Task: estimate the PBEsol result for Sc4GaAl3N8 in Pm (-2% uniaxial strain along [100]) (remark: doubtful).
Answer: electron effective mass 0.21 m_e

Task: estimate the GFN1-xTB (tight binding) result for GeSi7C8 in P3m1.
Answer: electron effective mass 0.54 m_e

Q: What does r²SCAN give for Hf3ZrO8 in Cmmm (at 10 GPa) (remark: doubtful)?
A: The electron effective mass is 0.94 m_e.

Task: estimate the LDA result for Sb2PClI2 in Pmc21.
Answer: electron effective mass 0.41 m_e